Calculated properties

ligand-exchange equilibrium [V(H2O)6]³⁺ + C5H7O2⁻ ⇄ [V(C5H7O2)(H2O)4]²⁺ + 2 H2O in aqueous medium, ligand, in any protonation state: acetylacetonate / r²SCAN-D4/SMD//B3LYP-D4 with no outer waters (remark: the same calculation in ωB97M-V/SMD missed its lab check; the method's mean absolute error on like measurements is 10.1 log units) / lg K for complex formation at 25 °C 28.1
reaction [Pt(CH3N5)(OH)(H2O)2]⁺ + CH2N5⁻ ⇌ [Pt(CH2N5)2(H2O)2] + H2O in water, ligand, in any protonation state: 5-aminotetrazolate / ωB97M-V/SMD//B3LYP-D4 with no outer waters (remark: this method missed its lab check; the method's mean absolute error on like measurements is 9.3 log units) / lg K for complex formation at 25 °C 12.9 / standard reaction free energy ΔG° at 25 °C -73.7 kJ/mol
ligand-exchange equilibrium [Ir(H2O)6]³⁺ + C5H7O2⁻ ⇄ [Ir(C5H7O2)(H2O)4]²⁺ + 2 H2O in aqueous medium, ligand, in any protonation state: acetylacetonate / r²SCAN-D4/SMD//B3LYP-D4 with 12 explicit outer waters (remark: the same calculation in ωB97M-V/SMD missed its lab check; the method's mean absolute error on like measurements is 2.9 log units) / lg K for complex formation at 25 °C 16.8
complexation reaction [SnCl(H2O)3]⁺ + Cl⁻ → [SnCl2(H2O)] + 2 H2O in water / PBE0-D3(BJ)/SMD//B3LYP-D4 with 12 explicit outer waters (remark: the same calculation in ωB97M-V/SMD missed its lab check; the method's mean absolute error on like measurements is 3.3 log units) / lg K for complex formation at 25 °C 2.8
aqueous ligand exchange [Al(H2O)6]³⁺ + C8H4O4²⁻ → [Al(C8H4O4)(H2O)4]⁺ + 2 H2O, ligand, in any protonation state: phthalate / r²SCAN-D4/SMD//B3LYP-D4 with 12 explicit outer waters (remark: the same calculation in ωB97M-V/SMD missed its lab check; the method's mean absolute error on like measurements is 2.9 log units) / lg K for complex formation at 25 °C 5.9
reaction [VO(H2O)5]²⁺ + HPO4²⁻ ⇌ [VO(HPO4)(H2O)4] + H2O in aqueous solution, ligand, in any protonation state: phosphate / LC-ωPBE-D3(BJ)/SMD//B3LYP-D4 with no outer waters (remark: the same calculation in ωB97M-V/SMD missed its lab check; the method's mean absolute error on like measurements is 10.4 log units) / lg K for complex formation at 25 °C 20.0
the aqueous equilibrium [Rh(H2O)6]³⁺ + NO3⁻ ⇌ [Rh(NO3)(H2O)5]²⁺ + H2O, ligand, in any protonation state: nitrate / PBE0-D3(BJ)/SMD//B3LYP-D4 with 12 explicit outer waters (remark: the same calculation in ωB97M-V/SMD missed its lab check; the method's mean absolute error on like measurements is 3.3 log units) / lg K for complex formation at 25 °C 1.9
aqueous ligand exchange [Mo(H2O)6]³⁺ + C2H6O7P2²⁻ → [Mo(C2H6O7P2)(H2O)4]⁺ + 2 H2O, ligand, in any protonation state: 1-hydroxyethane-1,1-diphosphonate / LC-ωPBE-D3(BJ)/SMD//B3LYP-D4 with no outer waters (remark: the same calculation in ωB97M-V/SMD missed its lab check; the method's mean absolute error on like measurements is 10.4 log units) / lg K for complex formation at 25 °C 23.0
displacement of 2 H2O from [Hg(C2H3N3)(H2O)5]²⁺(aq) by C2H3N3(aq) to form [Hg(C2H3N3)2(H2O)3]²⁺(aq), ligand, in any protonation state: 1,2,4-triazole / ωB97M-V/SMD//B3LYP-D4 with 12 explicit outer waters plus a DLPNO-CCSD(T) correction found without them (remark: the same calculation in ωB97M-V/SMD missed its lab check; the method's mean absolute error on like measurements is 2.3 log units) / lg K for complex formation at 25 °C 9.1
reaction [In(H2PO4)2(H2O)4]⁺ + H2PO4⁻ ⇌ [In(H2PO4)3(H2O)3] + H2O in water, ligand, in any protonation state: phosphate / ωB97M-V/C-PCM//B3LYP-D4 with no outer waters (remark: the same calculation in ωB97M-V/SMD missed its lab check) / lg K for complex formation at 25 °C 14.6
conversion of aqueous [Hg(H2O)6]²⁺ to [Hg(C5H7O2)(H2O)3]⁺ with uptake of one C5H7O2⁻ and loss of 3 H2O, ligand, in any protonation state: acetylacetonate / LC-ωPBE-D3(BJ)/SMD//B3LYP-D4 with no outer waters (remark: the same calculation in ωB97M-V/SMD missed its lab check; the method's mean absolute error on like measurements is 10.4 log units) / lg K for complex formation at 25 °C 23.1
the aqueous equilibrium [V(H2O)6]³⁺ + C2O4²⁻ ⇌ [V(C2O4)(H2O)4]⁺ + 2 H2O, ligand, in any protonation state: oxalate / PBE0-D3(BJ)/SMD//B3LYP-D4 with no outer waters (remark: the same calculation in ωB97M-V/SMD missed its lab check; the method's mean absolute error on like measurements is 10.0 log units) / lg K for complex formation at 25 °C 25.3